According to r²SCAN, Al₂GaSc₃ (P4/mmm, tetragonal) has an interband ε2 (0.5 eV) of 11, an interband ε2 (0.75 eV) of 14, an interband ε2 (1 eV) of 19, an interband ε2 (1.25 eV) of 28, an interband ε2 (1.5 eV) of 40 and an interband ε2 (2 eV) of 29.